DFT results

## CoPdGe(100) [P4/nmm], d_slab = 3.6 Å
DFT (PBEsol) results
average nearest-neighbor distance: 2.414 Å
z_max − z_min of the slab's atomic positions: 2.248 Å
minimum nearest-neighbour distance: 2.311 Å

## W2B [I4/mcm], -2% biaxial strain in the (001) plane
DFT (PBEsol) results
DOS near EF (about ±0.4 eV): 0.547 states/eV per atom

## Al3InN4 [Pmmm]
DFT (LDA) results
theoretical density: 5.656 g/cc
average nearest-neighbor distance: 2.033 Å
unit-cell edge length a: 2.941 Å
unit-cell edge length b: 4.219 Å
length of lattice vector c: 5.957 Å
mean interatomic distance between aluminum and its 6 nearest neighbouring atoms: 2.074 Å

## MgCd4Se3Te2 [R3m]
DFT (PBEsol) results
cell volume per atom: 30 Å3/atom

## Pb3SeTe2 [I4/mmm]
MACE-MPA-0 (machine-learned potential) results
formation energy from the elements: -0.5 eV per atom

## CrB-type CaSi [Cmcm], (001) surface, 15.6 Å film
DFT (PBE) results
surface energy σ: 0.7 J m-2

## NbMo5 [Cmmm]
DFT (PBEsol) results
DOS near EF (about ±0.2 eV): 0.546 states/eV per atom

## AlGaPAs(010) [Pmc21], d_slab = 13.6 Å
MS2 results
EA: 4.1 eV

## MoTeSe [C2/m]
PET-MAD-S 1.6+D3(BJ) (machine-learned potential) results
cell volume per atom: 23 Å3/atom

## Si7Ge [P-43m]
DFT (PBE) results
cell volume per atom: 21 Å3/atom

## Sc2InAl2N5 [R3m], Al(In)^{0} defect, 40-atom supercell, elemental reference states
AM05 results
remark: doubtful: it includes the strain energy of another functional's geometry
E_f: -2.8 eV

## spinel ZnRh2O4, Rh(Zn)^{0} defect, 56 atoms/cell
DFT (PBE) results
total spin magnetic moment of the cell: 3 Bohr magnetons

## CdI2-type HfS2, 2D sheet, 4 layers thick
PET-MAD-S 1.6+D3(BJ) (machine-learned potential) results
cleavage energy: 0.4 J m-2

## wurtzite InP(10-10), d_slab = 10.8 Å
DFT (PBEsol) results
EA: 4.1 eV
experiment: InP (F-43m): electron affinity 4.4 eV (300 K)

## pyrite-type RhSe2 [Pa-3], (001) surface, 9.1 Å film
PET-OMAD-S (machine-learned potential) results
surface energy σ: 0.5 J m-2

## MgSnAs2(11-20) [R3m], d_slab = 6.4 Å
DFT (PBEsol) results
surface energy σ: 0.6 J m-2

## PbSrHf2O6 [P4/mmm]
DFT (PBE) results
theoretical VBM–CBM gap: 3.2 eV

## B2 CoAl [Pm-3m], (110) surface, 8.0 Å film
DFT (r2SCAN) results
DOS near EF (about ±0.2 eV): 0.607 states/eV per atom

## Cd3HgTe4 [Pm-3m]
DFT (LDA) results
remark: doubtful: the cell and its end members may not have kept one structure
ΔE_mix vs. Fm-3m CdTe and Fm-3m HgTe: 0.317 meV atom⁻¹

## LaSe, (001)-oriented slab, thickness ~9 Å, Sc replacing the outermost La atoms
WC results
electron work function: 3.5 eV

## GaVC2 [R3m], W(V) defect, substitution level 1/7
DFT (PBEsol) results
⟨d⟩ from the doped site to its 4 NNs: 1.970 Å
change in cell volume per atom: 1.000 %

## Ti2ZrNbSi8 [Cm]
SevenNet-l3i5 (machine-learned potential) results
transverse elastic wave velocity in the polycrystal: 3.948 km/s
Debye temperature ΘD from the average sound velocity: 530.6 K

## Sb2SSeTe [P-1], Br substituting for S, 1 in 6
r²SCAN+rVV10 results
remark: doubtful: it includes the strain energy of another functional's geometry
energy of substitution: 0.0 eV

## R8 Ge [R-3], C(Ge) defect (site 1 of 2), substitution level 1/32
DFT (PBEsol) results
DOS near EF (about ±0.4 eV): 0.174 states/eV per atom